DFT results

| crystal | symmetry | case | method | remark | result |
|---|---|---|---|---|---|
| Mo2RuCuAl8 | #25 | - | PET-OMAD-S (machine-learned potential) | without LO-TO splitting | ω_max(Γ) 429 cm⁻¹ |
| Ni2Mn3O8 | #64 | - | PBE+U | - | lattice constant a 5.809 Å; lattice parameter b 11.47 Å; unit-cell edge length c 8.396 Å |
| TiSiC2 | P63mc | - | PBE | - | energy relative to the P3m1 ordering with 25% unlike pairs 53.21 meV atom⁻¹ |
| Cs2GeF6 | Fm-3m | - | PBEsol | - | min. optical phonon freq. at Γ (imag. as negative) 58.91 cm⁻¹; direction-averaged optical dielectric constant 2.110; static refractive index n(0) averaged over directions 1.452; optical birefringence (extraordinary minus ordinary) 0.000 |
| Ga3AlP3As | #8 | - | PBE+D3 | - | computed bandgap energy 1.35 eV |
| Ga5Sb4As | I-4m2 | - | PET-MAD-S 1.6 (machine-learned potential) | - | bulk modulus B 52 GPa |
| Ga2AlP3 | #156 | ε_[1-100] = +1.2%, uniaxial | PBEsol | - | average transverse strain -0.286 % |
| Ti3Nb2WN6 | Cmmm | - | revTPSS | - | D(E) averaged from about 0.4 eV below to about 0.4 eV above E_F 0.478 states/eV per atom |